At the DFT (r2SCAN) level, tetragonal Ti2PdPtCu2Ga2 (P-4m2, No. 115) shows a mean Bader basin volume (Ti) of 9.7 Å³, a mean Bader basin volume (Pd) of 18.9 Å³, a mean Bader basin volume (Pt) of 21.6 Å³, a mean Bader basin volume (Cu) of 13.4 Å³ and a mean Bader basin volume (Ga) of 13.5 Å³.
According to DFT (r2SCAN), hexagonal SrPd3AgIn (P-6m2, No. 187) has a mean Bader basin volume (Sr) of 19.6 Å³, a mean Bader basin volume (Pd) of 21.7 Å³, a mean Bader basin volume (Ag) of 19.1 Å³ and a mean Bader basin volume (In) of 18.8 Å³.
According to DFT (r2SCAN), orthorhombic CaFeTa2N4 (Cmcm, No. 63) has a mean Bader basin volume (Ca) of 10.9 Å³, a mean Bader basin volume (Fe) of 9.0 Å³, a mean Bader basin volume (Ta) of 10.5 Å³ and a mean Bader basin volume (N) of 12.0 Å³.
According to DFT (r2SCAN), tetragonal Ce2Sc2Si2C (I4/mmm, No. 139) has a mean Bader basin volume (Ce) of 23.7 Å³, a mean Bader basin volume (Sc) of 10.8 Å³, a mean Bader basin volume (Si) of 35.0 Å³ and a mean Bader basin volume (C) of 16.0 Å³.